Calculated properties

According to r2SCAN, KLiZnO2 (C2/m) has a principal EFG component Vzz at the K site of -1.82 ×10²¹ V/m², a (Vxx − Vyy)/Vzz at the K site of 0.24, a K quadrupolar coupling constant CQ (absolute value) of 2.65 MHz, a frequency of the uppermost K NQR line of 1.34 MHz, a principal EFG component Vzz at the Li site of -0.094 ×10²¹ V/m² and a (Vxx − Vyy)/Vzz at the Li site of 0.85.
At the r2SCAN level, FeB-type hafnium monoboride shows a principal EFG component Vzz at the Hf site of 13.1 ×10²¹ V/m², a (Vxx − Vyy)/Vzz at the Hf site of 0.77, a Hf quadrupolar coupling constant CQ (absolute value) of 1068 MHz, a frequency of the uppermost Hf NQR line of 214 MHz, a principal EFG component Vzz at the B site of -0.40 ×10²¹ V/m² and a (Vxx − Vyy)/Vzz at the B site of 0.07.
At the r2SCAN level, trigonal F₆LiNaPb (P3̄1c) shows a principal EFG component Vzz at the Na site of 0.026 ×10²¹ V/m², a (Vxx − Vyy)/Vzz at the Na site of 0.00, a Na quadrupolar coupling constant CQ (absolute value) of 0.065 MHz, a frequency of the uppermost Na NQR line of 0.032 MHz, a principal EFG component Vzz at the Li site of -0.045 ×10²¹ V/m² and a (Vxx − Vyy)/Vzz at the Li site of 0.00.
According to r2SCAN, hexagonal AuLaSi (P6₃/mmc) has a principal EFG component Vzz at the La site of -2.44 ×10²¹ V/m², a (Vxx − Vyy)/Vzz at the La site of 0.00, a La quadrupolar coupling constant CQ (absolute value) of 12.2 MHz, a frequency of the uppermost La NQR line of 2.61 MHz, a principal EFG component Vzz at the Si site of -2.05 ×10²¹ V/m² and a (Vxx − Vyy)/Vzz at the Si site of 0.00.
According to r2SCAN, MoPd2Ge3 (Pmc21) has a principal EFG component Vzz at the Mo site of -2.91 ×10²¹ V/m², a (Vxx − Vyy)/Vzz at the Mo site of 0.31, a Mo quadrupolar coupling constant CQ (absolute value) of 1.55 MHz and a frequency of the uppermost Mo NQR line of 0.455 MHz.
According to r2SCAN+rVV10, trigonal AsBiKRbZn₂ (P3m1) has a principal EFG component Vzz at the As site of -14.0 ×10²¹ V/m², a (Vxx − Vyy)/Vzz at the As site of 0.00, an As quadrupolar coupling constant CQ (absolute value) of 105 MHz and a frequency of the uppermost As NQR line of 52.5 MHz.
At the r2SCAN level, Zr2Pd3 (Cmcm) shows a principal EFG component Vzz at the Zr site of 2.47 ×10²¹ V/m², a (Vxx − Vyy)/Vzz at the Zr site of 0.30, a Zr quadrupolar coupling constant CQ (absolute value) of 10.5 MHz and a frequency of the uppermost Zr NQR line of 3.10 MHz.
At the r2SCAN level, SrPd2Ag2Al (Cmmm) shows a principal EFG component Vzz at the Sr site of 3.19 ×10²¹ V/m², a (Vxx − Vyy)/Vzz at the Sr site of 0.42, a Sr quadrupolar coupling constant CQ (absolute value) of 23.5 MHz, a frequency of the uppermost Sr NQR line of 3.86 MHz, a principal EFG component Vzz at the Pd site of 8.12 ×10²¹ V/m² and a (Vxx − Vyy)/Vzz at the Pd site of 0.74.
According to r2SCAN, Cu2ZnHfS4 (I-42m) has a principal EFG component Vzz at the Cu site of -0.73 ×10²¹ V/m², a (Vxx − Vyy)/Vzz at the Cu site of 0.00, a Cu quadrupolar coupling constant CQ (absolute value) of 3.90 MHz, a frequency of the uppermost Cu NQR line of 1.95 MHz, a principal EFG component Vzz at the Zn site of 0.39 ×10²¹ V/m² and a (Vxx − Vyy)/Vzz at the Zn site of 0.00.
According to r2SCAN, MgMoNi14 (P4/mmm) has a principal EFG component Vzz at the Mg site of 0.05 ×10²¹ V/m², a (Vxx − Vyy)/Vzz at the Mg site of 0.00, a Mg quadrupolar coupling constant CQ (absolute value) of 0.251 MHz, a frequency of the uppermost Mg NQR line of 0.075 MHz, a principal EFG component Vzz at the Mo site of -0.43 ×10²¹ V/m² and a (Vxx − Vyy)/Vzz at the Mo site of 0.00.
According to r2SCAN, tetragonal Al₃Fe₄V (P4/mmm) has a principal EFG component Vzz at the V site of 1.68 ×10²¹ V/m², a (Vxx − Vyy)/Vzz at the V site of 0.29, a V quadrupolar coupling constant CQ (absolute value) of 2.11 MHz and a frequency of the uppermost V NQR line of 0.448 MHz.
At the r2SCAN level, Ba5ZrN4F2 (Amm2) shows a principal EFG component Vzz at the Zr site of 0.22 ×10²¹ V/m², a (Vxx − Vyy)/Vzz at the Zr site of 0.89, a Zr quadrupolar coupling constant CQ (absolute value) of 0.917 MHz, a frequency of the uppermost Zr NQR line of 0.247 MHz, a principal EFG component Vzz at the F site of -0.23 ×10²¹ V/m² and a (Vxx − Vyy)/Vzz at the F site of 0.97.
At the r2SCAN level, trigonal SScY (P3m1) shows a principal EFG component Vzz at the S site of 0.36 ×10²¹ V/m², a (Vxx − Vyy)/Vzz at the S site of 0.00, a S quadrupolar coupling constant CQ (absolute value) of 0.604 MHz and a frequency of the uppermost S NQR line of 0.302 MHz.
At the r2SCAN level, Y3Ru3Zn (Cmcm) shows a principal EFG component Vzz at the Zn site of 8.64 ×10²¹ V/m², a (Vxx − Vyy)/Vzz at the Zn site of 0.64, a Zn quadrupolar coupling constant CQ (absolute value) of 25.5 MHz and a frequency of the uppermost Zn NQR line of 7.15 MHz.
According to r2SCAN+U, monoclinic iron(III) tantalate (P2/c) has a principal EFG component Vzz at the Fe site of 1.60 ×10²¹ V/m², a (Vxx − Vyy)/Vzz at the Fe site of 0.19, a principal EFG component Vzz at the Ta site of 16.8 ×10²¹ V/m², a (Vxx − Vyy)/Vzz at the Ta site of 0.33, a Ta quadrupolar coupling constant CQ (absolute value) of 1290 MHz and a frequency of the uppermost Ta NQR line of 273 MHz.
According to r2SCAN, tetragonal LaNbOP (P4/nmm) has a principal EFG component Vzz at the La site of 1.61 ×10²¹ V/m², a (Vxx − Vyy)/Vzz at the La site of 0.00, a La quadrupolar coupling constant CQ (absolute value) of 8.02 MHz, a frequency of the uppermost La NQR line of 1.72 MHz, a principal EFG component Vzz at the Nb site of 6.41 ×10²¹ V/m² and a (Vxx − Vyy)/Vzz at the Nb site of 0.00.
According to r2SCAN, monoclinic F₈RhTl₂ (C2/m) has a principal EFG component Vzz at the Tl site of -14.2 ×10²¹ V/m², a (Vxx − Vyy)/Vzz at the Tl site of 0.45, a principal EFG component Vzz at the Rh site of -9.56 ×10²¹ V/m² and a (Vxx − Vyy)/Vzz at the Rh site of 0.50.
According to r2SCAN, trigonal O₆SiSrTe (P312) has a principal EFG component Vzz at the Te site of 3.36 ×10²¹ V/m², a (Vxx − Vyy)/Vzz at the Te site of 0.00, a principal EFG component Vzz at the O site of 10.0 ×10²¹ V/m², a (Vxx − Vyy)/Vzz at the O site of 0.68, an O quadrupolar coupling constant CQ (absolute value) of 6.22 MHz and a frequency of the uppermost O NQR line of 1.73 MHz.
At the r2SCAN level, Zr3RhAl3Ge2 (P-62m) shows a principal EFG component Vzz at the Zr site of 3.19 ×10²¹ V/m², a (Vxx − Vyy)/Vzz at the Zr site of 0.28, a Zr quadrupolar coupling constant CQ (absolute value) of 13.6 MHz, a frequency of the uppermost Zr NQR line of 4.01 MHz, a principal EFG component Vzz at the Al site of -2.23 ×10²¹ V/m² and a (Vxx − Vyy)/Vzz at the Al site of 0.35.
At the r2SCAN level, rhombohedral AlCu₂Y₄Zn (R3̄m) shows a principal EFG component Vzz at the Cu site of 0.17 ×10²¹ V/m², a (Vxx − Vyy)/Vzz at the Cu site of 0.00, a Cu quadrupolar coupling constant CQ (absolute value) of 0.911 MHz, a frequency of the uppermost Cu NQR line of 0.456 MHz, a principal EFG component Vzz at the Zn site of 1.23 ×10²¹ V/m² and a (Vxx − Vyy)/Vzz at the Zn site of 0.00.
At the r2SCAN level, triclinic CuSr₈Zn₂ (P1̄) shows a principal EFG component Vzz at the Cu site of 1.81 ×10²¹ V/m², a (Vxx − Vyy)/Vzz at the Cu site of 0.34, a Cu quadrupolar coupling constant CQ (absolute value) of 9.65 MHz and a frequency of the uppermost Cu NQR line of 4.91 MHz.
According to r2SCAN, monoclinic titanium(IV) carbonate (P2₁/c) has a principal EFG component Vzz at the Ti site of -2.46 ×10²¹ V/m², a (Vxx − Vyy)/Vzz at the Ti site of 0.83, a Ti quadrupolar coupling constant CQ (absolute value) of 14.7 MHz, a frequency of the uppermost Ti NQR line of 2.92 MHz, a principal EFG component Vzz at the C site of 2.68 ×10²¹ V/m² and a (Vxx − Vyy)/Vzz at the C site of 0.22.
At the r2SCAN level, tetragonal NbSnZr (I4/mmm) shows a principal EFG component Vzz at the Zr site of -5.73 ×10²¹ V/m², a (Vxx − Vyy)/Vzz at the Zr site of 0.00, a Zr quadrupolar coupling constant CQ (absolute value) of 24.4 MHz, a frequency of the uppermost Zr NQR line of 7.32 MHz, a principal EFG component Vzz at the Nb site of -2.93 ×10²¹ V/m² and a (Vxx − Vyy)/Vzz at the Nb site of 0.53.
At the r2SCAN+rVV10 level, monoclinic CaK₂PaSe₄ (P2/m) shows a principal EFG component Vzz at the Ca site of 0.88 ×10²¹ V/m², a (Vxx − Vyy)/Vzz at the Ca site of 0.03, a Ca quadrupolar coupling constant CQ (absolute value) of 0.871 MHz and a frequency of the uppermost Ca NQR line of 0.187 MHz.